Calculated properties

r2SCAN predicts that ZnInGaSe2S2 in C2 has a mean Bader charge on zinc atoms of 0.89 e, a mean Bader charge on indium atoms of 1.25 e, a mean Bader charge on gallium atoms of 1.20 e, a mean Bader charge on selenium atoms of -0.75 e and a mean Bader charge on sulfur atoms of -0.92 e. r2SCAN+rVV10 gives CHKN₄O in P2₁/c, No. 14 a mean Bader charge on potassium atoms of 0.88 e, a mean Bader charge on carbon atoms of 1.87 e, a mean Bader charge on oxygen atoms of -1.32 e, a mean Bader charge on nitrogen atoms of -0.49 e and a mean Bader charge on hydrogen atoms of 0.55 e. r2SCAN predicts that LuNi₄Au in F-43m, No. 216 has a mean Bader charge on lutetium atoms of 1.66 e, a mean Bader charge on nickel atoms of -0.24 e and a mean Bader charge on gold atoms of -0.72 e. r2SCAN+rVV10 predicts that C42H22N8O2 in C2 has a mean Bader charge on carbon atoms of 0.23 e, a mean Bader charge on hydrogen atoms of 0.12 e, a mean Bader charge on oxygen atoms of -1.22 e and a mean Bader charge on nitrogen atoms of -1.23 e. r2SCAN gives YbP₅ in P2₁/m, No. 11 a mean Bader charge on ytterbium atoms of 1.65 e and a mean Bader charge on phosphorus atoms of -0.33 e. r2SCAN predicts that CaIn6Sn2 in P-3m1 has a mean Bader charge on calcium atoms of 1.37 e, a mean Bader charge on indium atoms of -0.05 e and a mean Bader charge on tin atoms of -0.52 e. r2SCAN gives ordered Ba₀.₇₅Sr₀.₂₅MoO₄ in P1, No. 1 a mean Bader charge on barium atoms of 1.69 e, a mean Bader charge on strontium atoms of 1.71 e, a mean Bader charge on molybdenum atoms of 2.73 e and a mean Bader charge on oxygen atoms of -1.10 e. r2SCAN predicts that BaScSe₂F in P4/mmm, No. 123 has a mean Bader charge on barium atoms of 1.49 e, a mean Bader charge on scandium atoms of 1.96 e, a mean Bader charge on selenium atoms of -1.31 e and a mean Bader charge on fluorine atoms of -0.83 e. r2SCAN predicts that Mo₂GaC MAX phase in P6₃/mmc, No. 194 has a mean Bader charge on molybdenum atoms of 0.85 e, a mean Bader charge on gallium atoms of -0.24 e and a mean Bader charge on carbon atoms of -1.47 e. r2SCAN gives BaY₂Si₂S₈ in Cc, No. 9 a mean Bader charge on barium atoms of 1.54 e, a mean Bader charge on yttrium atoms of 2.08 e, a mean Bader charge on silicon atoms of 2.70 e and a mean Bader charge on sulfur atoms of -1.39 e. r2SCAN gives YNi₂Ge in P6₃/mmc, No. 194 a mean Bader charge on yttrium atoms of 1.72 e, a mean Bader charge on nickel atoms of -0.65 e and a mean Bader charge on germanium atoms of -0.43 e. r2SCAN+rVV10 predicts that CsTe₄ in P2₁/c, No. 14 has a mean Bader charge on cesium atoms of 0.78 e and a mean Bader charge on tellurium atoms of -0.20 e. r2SCAN gives Sr₂CoRh₂ in Immm, No. 71 a mean Bader charge on strontium atoms of 1.26 e, a mean Bader charge on cobalt atoms of -0.16 e and a mean Bader charge on rhodium atoms of -1.18 e. r2SCAN+rVV10 predicts that C₂₀H₁₈N₄O₄ in P-1, No. 2 has a mean Bader charge on carbon atoms of 0.42 e, a mean Bader charge on hydrogen atoms of 0.08 e, a mean Bader charge on oxygen atoms of -1.20 e and a mean Bader charge on nitrogen atoms of -1.27 e. r2SCAN predicts that DyNi₄P₂ in P4₂/mnm, No. 136 has a mean Bader charge on dysprosium atoms of 1.63 e, a mean Bader charge on nickel atoms of 0.00 e and a mean Bader charge on phosphorus atoms of -0.81 e. r2SCAN gives BiMg₂O₄ in Fd-3m, No. 227 a mean Bader charge on bismuth atoms of 2.04 e, a mean Bader charge on magnesium atoms of 1.76 e and a mean Bader charge on oxygen atoms of -1.39 e. r2SCAN+U gives GeVMoO₆ in Pc, No. 7 a mean Bader charge on germanium atoms of 2.56 e, a mean Bader charge on vanadium atoms of 2.23 e, a mean Bader charge on molybdenum atoms of 2.45 e and a mean Bader charge on oxygen atoms of -1.21 e. r2SCAN gives Ti₂PdPtAl₂ in P-6m2, No. 187 a mean Bader charge on titanium atoms of 1.27 e, a mean Bader charge on palladium atoms of -2.37 e, a mean Bader charge on platinum atoms of -3.17 e and a mean Bader charge on aluminum atoms of 1.50 e. r2SCAN predicts that Sr₂AuZn₄Sn₃ in P-4m2, No. 115 has a mean Bader charge on strontium atoms of 1.40 e, a mean Bader charge on gold atoms of -0.98 e, a mean Bader charge on zinc atoms of -0.03 e and a mean Bader charge on tin atoms of -0.56 e. r2SCAN gives Zr₂Cu in I4/mcm, No. 140 a mean Bader charge on zirconium atoms of 0.66 e and a mean Bader charge on copper atoms of -1.30 e. r2SCAN gives Sc₅Pd₂Pt₅ in C2/m, No. 12 a mean Bader charge on scandium atoms of 1.67 e, a mean Bader charge on palladium atoms of -0.83 e and a mean Bader charge on platinum atoms of -1.34 e. r2SCAN+rVV10 gives TlInGaBr₃ in P2₁/m, No. 11 a mean Bader charge on thallium atoms of 0.67 e, a mean Bader charge on indium atoms of 0.72 e, a mean Bader charge on gallium atoms of 0.54 e and a mean Bader charge on bromine atoms of -0.65 e. r2SCAN gives BaMg₆Ga₄ in P-6m2, No. 187 a mean Bader charge on barium atoms of 1.11 e, a mean Bader charge on magnesium atoms of 1.41 e and a mean Bader charge on gallium atoms of -2.39 e. r2SCAN predicts that Zr2TaAlB8 in P6/mmm has a mean Bader charge on zirconium atoms of 1.57 e, a mean Bader charge on tantalum atoms of 1.57 e, a mean Bader charge on aluminum atoms of 2.35 e and a mean Bader charge on boron atoms of -0.88 e. r2SCAN gives Ce₃Ni₆Si₂ in Im-3m, No. 229 a mean Bader charge on cerium atoms of 1.13 e, a mean Bader charge on nickel atoms of -0.39 e and a mean Bader charge on silicon atoms of -0.50 e. r2SCAN gives Sc₂RuPdGa₄ in Amm2, No. 38 a mean Bader charge on scandium atoms of 1.59 e, a mean Bader charge on ruthenium atoms of -1.25 e, a mean Bader charge on palladium atoms of -1.21 e and a mean Bader charge on gallium atoms of -0.18 e. r2SCAN predicts that CuFeIO6 in Pc has a mean Bader charge on copper atoms of 1.33 e, a mean Bader charge on iron atoms of 1.92 e, a mean Bader charge on iodine atoms of 3.59 e and a mean Bader charge on oxygen atoms of -1.14 e. r2SCAN predicts that BaZnInGa2 in Imm2 has a mean Bader charge on barium atoms of 1.21 e, a mean Bader charge on zinc atoms of -0.29 e, a mean Bader charge on indium atoms of -0.14 e and a mean Bader charge on gallium atoms of -0.39 e. r2SCAN+U predicts that SrTi₃(BO₃)₄ in C2, No. 5 has a mean Bader charge on strontium atoms of 1.67 e, a mean Bader charge on titanium atoms of 2.24 e, a mean Bader charge on boron atoms of 2.42 e and a mean Bader charge on oxygen atoms of -1.51 e. r2SCAN+U gives K₂Mn(SeO₄)₂·2H₂O in P-1, No. 2 a mean Bader charge on potassium atoms of 0.89 e, a mean Bader charge on manganese atoms of 1.62 e, a mean Bader charge on hydrogen atoms of 0.63 e, a mean Bader charge on selenium atoms of 2.96 e and a mean Bader charge on oxygen atoms of -1.19 e. r2SCAN+rVV10 gives Na2Sc2HfSe6 in C2/m a mean Bader charge on sodium atoms of 0.86 e, a mean Bader charge on scandium atoms of 1.81 e, a mean Bader charge on hafnium atoms of 2.13 e and a mean Bader charge on selenium atoms of -1.24 e. r2SCAN predicts that FrRhF₄ in C2/c, No. 15 has a mean Bader charge on francium atoms of 0.95 e, a mean Bader charge on rhodium atoms of 1.70 e and a mean Bader charge on fluorine atoms of -0.66 e.